{"formula": "Co1 Ir1 Nb1 Ru1", "sg": "F-43m", "xc": "MS-PBEl", "density of states within about 0.2 eV of the Fermi level [states/eV per atom]": 1.083, "mean Fermi velocity [10⁵ m/s]": 3.056, "spin polarisation near the Fermi level [%]": -18.95, "largest spin moment on one atom [μB]": 1.677}